Computed values

Task: estimate the r2SCAN+rVV10 result for an orthorhombic (Pca2_1) ZrO2(001) ferroelectric capacitor with W(110) electrodes at zero bias (8 cation planes thick, bcc W strained to fit the film, abrupt single-domain model, polarization counted from cubic fluorite, with 1/2 O removed and 1/2 F added for each outermost cation at its top interface, polarized toward the top interface, at the interface that the polarization points toward) (remark: not checked against measurements).
Answer: density of atomic contacts across the interface between film-side O and electrode-side W 5.0 per nm², shortest O(film)–W(electrode) distance 2.06 angstrom, mean contact distance d(O_film–W_electrode) 2.15 angstrom, density of atomic contacts across the interface between film-side F and electrode-side W 3.8 per nm², shortest F(film)–W(electrode) distance 2.20 angstrom and mean contact distance d(F_film–W_electrode) 2.27 angstrom

Task: estimate the r2SCAN+rVV10 result for an orthorhombic (Pca2_1) Hf0.5Zr0.5O2(001) ferroelectric capacitor with W(110) electrodes at zero bias (8 cation planes thick, ordered alloy, bcc W strained to fit the film, abrupt single-domain model, polarization counted from cubic fluorite, with Sr in place of all the outermost cations and 1 O removed for each outermost cation at its top interface, polarized away from the top interface, at the interface that the polarization points toward) (remark: not checked against measurements).
Answer: density of atomic contacts across the interface between film-side O and electrode-side W 8.8 per nm², shortest O(film)–W(electrode) distance 2.03 angstrom, mean contact distance d(O_film–W_electrode) 2.10 angstrom, density of atomic contacts across the interface between film-side Zr and electrode-side W 15.1 per nm², shortest Zr(film)–W(electrode) distance 2.80 angstrom and mean contact distance d(Zr_film–W_electrode) 3.25 angstrom